Simulation summary

K2HgSe2 [C2/m, #12] | r2SCAN+D4 | electron band mass: 0.38 m_e
C2Cl4N3P [Cmcm, #63], at 1.5 GPa | HSE06+D3 | electron band mass: 3.05 m_e